First-principles data

formula & symmetry & case & method & result & expt. \\
\hline
hexagonal yttrium orthoaluminate (YAlO$_{3}$) & P6$_{3}$cm, no. 185 & spin-paired calculation & r2SCAN+rVV10 & heat of formation -3.60 eV per atom & YAlO3 (perovskite, Pnma): formation enthalpy = -1813.4 kJ/mol (298 K) \\
orthorhombic MgSrSi & Pnma, no. 62 & - & r²SCAN & ρ$_{calc}$ 3.07 g/cm3; formation energy with respect to competing phases 13 meV atom⁻¹; cohesion energy 3.19 eV per atom & - \\
orthorhombic MgSrO$_{2}$ (102) & Pnma, no. 62 & - & r²SCAN & γ$_{surf}$ 1.07 J m-2 & - \\
tetragonal Cd$_{4}$Te$_{2}$SeS & I$\bar{4}$2m, no. 121 & Na at an interstitial site & the study of a defect (r2SCAN+rVV10, against HSE06's band edges) & formation energy of the defect with the Fermi level at mid-gap, under growth conditions that favour it -0.09 eV; interstitial formation energy at mid-gap (elemental reference) -1.36 eV & - \\
Sr8Pd23TaO32 & Imm2 & - & r²SCAN & net magnetization 0.00 μ_B/atom & - \\
monoclinic InB$_{3}$O$_{6}$ & C2, no. 5 & - & DD-RSH-CAM with spin-orbit coupling & calculated band gap 7.91 eV & - \\
monoclinic Sn$_{6}$SiO$_{8}$ & P2$_{1}$, no. 4 & - & r²SCAN & ρ$_{calc}$ 5.06 g/cm3; formation energy with respect to competing phases 38 meV atom⁻¹; cohesion energy 4.82 eV per atom & - \\
tetragonal ditungsten boride (W$_{2}$B) & I4/mcm, no. 140 & - & r²SCAN & heat of formation -0.27 eV per atom & formation enthalpy = -0.231 eV/atom (tetragonal, 298 K) \\
trigonal dihafnium nitride (Hf$_{2}$N) & P$\bar{3}$m1, no. 164 & neutral missing N atom, at the N-rich extreme & r²SCAN & formation energy 4.11 eV & - \\
tetragonal Sn$_{2}$Mn$_{2}$Ba & I4/mmm, no. 139 & - & r²SCAN & maximum magnetic moment on an individual atom 4.15 μB; saturation magnetisation μ_0M_s 0.00 T; abs((N_↑ − N_↓)/(N_↑ + N_↓)) at E$_{F}$ 0.00 %; energy change from FM to the most stable non-FM ordering -95 meV per magnetic atom & - \\
tetragonal SnZn$_{2}$GeAs$_{4}$ & I$\bar{4}$, no. 82 & - & r²SCAN & ρ$_{calc}$ 5.40 g/cm3; formation energy with respect to competing phases 6 meV atom⁻¹; cohesion energy 2.93 eV per atom & - \\
orthorhombic Cu$_{6}$Pd$_{6}$La & Immm, no. 71 & - & r²SCAN & heat of formation -0.34 eV per atom & - \\
triclinic WHf$_{15}$O$_{32}$ (1$\bar{2}$1) & P1, no. 1 & - & r²SCAN & γ$_{surf}$ 1.58 J m-2 & - \\
orthorhombic RhTaP (210) & Pnma, no. 62 & - & r²SCAN & γ$_{surf}$ 1.59 J m-2 & - \\
monoclinic Bi$_{2}$Se$_{3}$O$_{10}$ & C2/c, no. 15 & N substitutional on O & the study of a defect (r2SCAN, against HSE06's band edges, with one trapped carrier's self-interaction removed) & formation energy of the defect with the Fermi level at mid-gap, under growth conditions that favour it 4.08 eV & - \\
B20 CoSi & P213 & temperature: 300, doping: 20 & a constant relaxation time in r2SCAN & n-type Seebeck coefficient S (CRTA, n = 10²⁰ cm⁻³, T = 300 K) -1 μV/K; constant-relaxation-time thermoelectric power for 10²⁰ holes/cm³ at 300 K 21 μV/K & - \\
orthorhombic Ba$_{2}$Sb$_{2}$O$_{7}$ (100) & Imma, no. 74 & - & r²SCAN & γ$_{surf}$ 1.55 J m-2 & - \\
YPdCu & Pmma & - & r²SCAN & volume 19.3 Å³/atom & - \\
orthorhombic Au$_{11}$Sr$_{3}$ & Immm, no. 71 & - & r2SCAN+rVV10 & ρ$_{calc}$ 13.19 g/cm3; formation energy with respect to competing phases 15 meV atom⁻¹; cohesion energy 3.94 eV per atom; DOS(E$_{F}$) 0.24 per eV per atom & - \\
monoclinic NiTaCs$_{2}$Te$_{4}$ & C2/c, no. 15 & neutral missing Ta atom & r2SCAN+rVV10 & net moment change per monovacancy (ΔM$_{vac}$) -1 μB & - \\
orthorhombic indium vanadate (InVO$_{4}$) & Cmcm, no. 63 & - & QSGW with the vertex & QP energy gap at the vertex-corrected QSGW level 5.86 eV; E$_{g}$^dir (QSGW + vertex) 5.89 eV & - \\
monoclinic SnHgAg$_{2}$Te$_{2}$Se$_{2}$ & C2, no. 5 & - & HSE & calculated direct band gap 0.45 eV & - \\
rhombohedral Cu$_{16}$Gd$_{15}$LaO$_{48}$ & R32, no. 155 & - & r2SCAN+U & ρ$_{calc}$ 8.14 g/cm3; formation energy with respect to competing phases 83 meV atom⁻¹ & - \\
rhombohedral BeZnS$_{2}$ & R3m, no. 160 & - & DD-r2SCANH with spin-orbit coupling & difference between the lowest direct and fundamental band gaps (E$_{dir}$ − E$_{g}$) in DD-r2SCANH 0.68 eV & - \\